PET-MAD-S 1.6 (machine-learned potential) gives rhombohedral ordered In0.4Al0.6P0.4Sb0.6 in R3m, #160 an enthalpy of formation of -0.3 eV atom⁻¹. PBEsol predicts that tetragonal Ag5Au2 in I4/mmm, #139 has a lowest zone-center optical phonon frequency (negative if imaginary) of 45.55 cm-1. B1WC gives tetragonal ordered PbMo0.5W0.5O4 in I-4, #82 (on the lattice of Ba2MoWO8) a calculated band gap of 4.6 eV. r2SCAN+rVV10 gives rhombohedral Hf8SiC3 in R-3m, #166 an electronic density of states near the Fermi level (within about 0.4 eV) of 0.452 states/eV per atom. r2SCAN+SOC predicts that Ga2As2Se3Te3 in P2/m (+0.5% uniaxial strain along [010]) has an electronic density of states near the Fermi level (within about 0.2 eV) of 0.329 states/eV per atom. r²SCAN gives Ta2SC in P63/mmc a volume per atom of 14 Å³ per atom. HSE06 gives MnAu5 in Amm2 (remark: not the ground state) a calculated band gap of 0.0 eV. HSE06 gives monoclinic Pt3Si in C2/m, #12 (-1% biaxial strain in the (100) plane) an electronic density of states near the Fermi level (within about 0.2 eV) of 0.133 states/eV per atom, a strain energy per atom of 3.246 meV/atom and an average in-plane normal stress (+ tensile, − compressive) of -3.514 GPa. HSE06 gives trigonal Zr2Ni12Si7 in P-3, #147 a calculated band gap of 0.0 eV. HSE06 gives VWMn4 in P-3m1 (on the lattice of NbWMn4) an electronic density of states near the Fermi level (within about 0.4 eV) of 0.806 states/eV per atom. SevenNet-l3i5 (machine-learned potential) gives tetragonal Sc2Ti2CdSb in I4mm, #107 a stiffness matrix element C44 of 17.77 GPa and a Poisson's ratio (Voigt–Reuss–Hill average) of 0.391. PBEsol gives monoclinic Au2CuSn4 in C2/m, #12 (at 0.5 GPa) an electronic density of states near the Fermi level (within about 0.2 eV) of 0.329 states/eV per atom. PET-OMat-S (machine-learned potential) predicts that orthorhombic nickel ditelluride in Cmcm, #63 (remark: doubtful: it includes the strain energy of another functional's geometry) has an enthalpy of formation of -0.2 eV atom⁻¹. When NiTe2 (P-3m1) is measured, the formation enthalpy is -21 kcal/mol, or -0.304 eV/atom (298 K). HSE06 predicts that PdCuAuIn in Pmmm has an electronic density of states near the Fermi level (within about 0.2 eV) of 0.278 states/eV per atom and a mean Fermi speed of 10.10 10⁵ m/s. r2SCAN+D3(BJ) predicts that C6H18B3Cl6N3Ge3 in R3c has a Hill-averaged shear modulus GH of 5.51 GPa, a Hill-averaged Young's modulus of 14.08 GPa, a stiffness matrix element C11 of 22.15 GPa, a stiffness matrix element C12 of 8.34 GPa and a stiffness matrix element C13 of 5.67 GPa. HSE06 gives Fe9Al2Ga in P-3m1 a magnetic moment of 2.1 μ_B/atom. r²SCAN predicts that tetragonal Ti6CoPt in I4/mmm, #139 (+1% biaxial strain in the (001) plane) has a strain energy per atom of 1.905 meV/atom and an average in-plane normal stress (+ tensile, − compressive) of 2.014 GPa. rVV10 predicts that triclinic C16H11IO in P1, #1 has a volume per atom of 11 Å³ per atom. r2SCAN+D3(BJ) gives C4H12Br4FeP in F-43m (-1% biaxial strain in the (001) plane) a lowest zone-center optical phonon frequency (negative if imaginary) of 35.93 cm-1. r²SCAN gives FeAu7 in Fm-3m an electronic density of states near the Fermi level (within about 0.2 eV) of 0.854 states/eV per atom, a near-EF spin polarization of -65.12 % and a maximum local spin moment of 3.274 Bohr magnetons. r²SCAN predicts that ZnTe in P63mc (-1% biaxial strain in the (0001) plane) has a calculated minimum direct energy gap of 1.842 eV. Experimentally, unstrained ZnTe (cubic, F-43m) has a band gap of 2.26 eV (300 K). PBEsol predicts that orthorhombic ordered Ba0.5Sr0.5Al2S4 in C222, #21 (-1% biaxial strain in the (100) plane) has a strain energy per atom of 1.085 meV/atom and an average in-plane normal stress (+ tensile, − compressive) of -0.753 GPa. MACE-MPA-0 (machine-learned potential) gives hexagonal Ti3Pt3Si2Ge in P-6, #174 a stiffness matrix element C44 of 95.55 GPa, a Poisson's ratio (Voigt–Reuss–Hill average) of 0.319, a longitudinal wave speed cL in a polycrystal of 4.931 km s⁻¹, a S-wave velocity of the polycrystalline material of 2.542 km s⁻¹ and an elastic-constant Debye temperature TD of 341.9 K. GAM gives V3S2Te4 in P3m1 an electronic density of states near the Fermi level (within about 0.2 eV) of 0.545 states/eV per atom, a near-EF spin polarization of -10.59 % and a maximum local spin moment of 1.490 Bohr magnetons.